## MgPtSn2 (space group P3m1)
r²SCAN results
formation enthalpy: -0.54 eV atom⁻¹

## La₃Cu₂InO₉ (space group P3̄c1, #165)
r2SCAN+U results
total magnetic moment per atom: 0.00 Bohr magnetons per atom

## Tl₄SnS₄(1 0 1) surface (space group C2/m, #12)
r2SCAN+rVV10 results
surface formation energy: 0.29 J/m^2

## Zn₂InRuO₆ (space group R3, #146)
r²SCAN results
total magnetic moment per atom: 0.00 Bohr magnetons per atom

## Sr₃VSb₃ (space group Cmce, #64)
r²SCAN results
V/N: 34.7 Å3/atom

## ScIn₃S₆ (space group P3m1, #156)
r2SCAN+rVV10 results
density ρ: 4.13 g/cm³
formation energy with respect to competing phases: 10 meV/atom
energy of cohesion: 4.18 eV atom⁻¹

## CaCu₂Co₂AuGe₂O₁₂ (space group Pnnn, #48)
HSE06 results
computed energy band gap: 1.78 eV

## ScFeC (space group P4₂/mmc, #131), double counting: fixed, bands: r2scan, kelvin: 600
r2SCAN+DMFT at 600 K with a fixed double counting, paramagnetic results
paramagnetic DMFT band gap: 0.0 eV
largest persistent on-site moment along one axis in the paramagnetic DMFT solution: 0.70 μ_B
maximum DMFT instantaneous local moment √⟨m_z²⟩: 1.84 μ_B

## Sn₂VO₄F (space group Pbca, #61)
r2SCAN+rVV10 results
remark: the magnetic order is undecided
site magnetic moment (max.): 1.46 μ_B
spontaneous magnetization: 0.00 T
energy of the lowest non-ferromagnetic order relative to the ferromagnetic state: -2 meV per magnetic atom

## Zr₃Nb₂Ge₃ (space group Cmcm, #63)
r²SCAN results
total magnetic moment per atom: 0.00 Bohr magnetons per atom

## Mg3IrO5 (space group C2/m)
r²SCAN results
total magnetic moment per atom: 0.00 Bohr magnetons per atom

## CsLi3Ti2F12 (space group P312)
r²SCAN results
density ρ: 1.24 g/cm³
formation energy with respect to competing phases: 125 meV/atom
energy of cohesion: 4.80 eV atom⁻¹

## Ti₄Mn₂AlC₅ (space group P6₃/mmc, #194), double counting: fixed, bands: r2scan, kelvin: 600
r2SCAN+DMFT at 600 K with a fixed double counting results
smaller of the magnetic-ion shares of the valence and conduction band edge states in DMFT, taken as 0 when no gap exists or a wide band sets it: 0.00 %

## Ag₂CuPO₄ (space group P2₁, #4)
r2SCAN+rVV10 results
remark: the magnetic order is undecided
total magnetic moment per atom: 0.11 Bohr magnetons per atom

## ordered Hg₀.₄Zn₀.₆O (space group P2₁, #4)
r2SCAN+rVV10 results
density ρ: 8.56 g/cm³
formation energy with respect to competing phases: 21 meV/atom
energy of cohesion: 3.24 eV atom⁻¹

## Pr₃Ru₂O₈ (space group P4/mmm, #123)
r²SCAN results
formation enthalpy: -2.54 eV atom⁻¹